Calculations on Sn substituting for Zr in reidite (ZrSiO4) (space group I41/a) (1 in 8) with DSH yield a computed largest gap near E_F of 6.341 eV and a computed energy separation between the highest filled and lowest empty states of 6.341 eV. In the lab, undoped ZrSiO4 (body-centred tetragonal, I41/amd) shows a band gap of 6.5 eV (approximate experimental value).
With DFT (LDA), we obtain for a neutral S-on-As antisite defect in arsenic monosulfide (AsS) (space group C2/m) (As-rich limit, 36-atom supercell) (remark: doubtful: it includes the strain energy of another functional's geometry) an energy of formation of 0.89 eV.
With DFT (r2SCAN), we obtain for a nanosheet of LaOAt an electron affinity χ of 2.71 eV.
Calculations on a neutral Zr vacancy (8-fold site) in ZrNiAuAl (space group P-6m2) (32-atom cell, from the pure elements) with PET-OMAD-S (machine-learned potential) yield an energy of formation of 3.21 eV.
Calculations on a (001)-oriented surface of Ca4PdIn (space group C2/c) (film 11.2 angstroms in thickness) with DFT (r2SCAN) yield a surface energy of 0.68 J m-2.
Calculations on a neutral vacancy on the S sublattice (site 2 of 3) in NaAlP2S6 (space group Fdd2) (periodic cell with 40 atoms) with hybrid DFT (HSE06) yield a computed largest gap near E_F of 3.167 eV and a computed energy separation between the highest filled and lowest empty states of 3.167 eV.
With DFT-PBEsol, we obtain for a (11-20)-oriented film of potassium hexafluoroiridate(V) (KIrF6) (film thickness ~8 Å, plane indexed on the ordered lattice) a work function of 6.99 eV.
With SOGGA, we obtain for a (010)-oriented surface of CaYO4 (space group Cm) (film 5.6 angstroms in thickness) a DOS near E_F (about ±0.2 eV) of 0.880 states/eV per atom.
With TM, we obtain for a (001)-oriented surface of PtCu (space group I41/amd) (film 9.5 angstroms in thickness) a DOS near E_F (about ±0.2 eV) of 1.196 states/eV per atom.
Calculations on AlIn3Ga2Te6 (space group Cm) with DFT-PBEsol yield a DOS near E_F (about ±0.4 eV) of 0.390 states/eV per atom and a mixing energy relative to In2GaTe3 and Al2GaTe3 in the C2/m structure of -0.442 meV per atom.
With DFT (LDA), we obtain for the (0001) surface of Ta2MoCo9 (space group P-3m1) (18.6 Å film) a DOS near E_F (about ±0.2 eV) of 1.234 states/eV per atom.
With DFT (r2SCAN), we obtain for a P atom occupying a Se lattice site in Cd3Zn3S4Se2 (space group P-4m2) (1 of 4 replaced) (remark: doubtful: the moment doesn't fit the electron count, so bands are partly filled on this k-mesh) a computed largest gap near E_F of 0.964 eV and a computed energy separation between the highest filled and lowest empty states of 0.000 eV.
With DFT (LDA), we obtain for Bi8Se5Cl (space group Cm) (near configuration) (remark: doubtful: it includes the strain energy of another functional's geometry) a pair binding energy (negative = bound) of -0.041 eV.
With DFT (r2SCAN), we obtain for MgAgLa4HgSn (space group Pmmm) a formation energy of -0.45 eV atom⁻¹.
With DFT (r2SCAN), we obtain for a neutral vacancy on the Pt sublattice (site 3 of 5) in FePt12In3 (space group P4/mmm) (periodic cell with 32 atoms) an average nearest-neighbor outward relaxation at the defect site of -0.018 Å and a largest displacement of a host atom of 0.034 Å.
With DFT (r2SCAN), we obtain for Y2MnS4 (space group Cmc21) (remark: not the ground state) a largest atomic spin magnetic moment of 4.472 μ_B.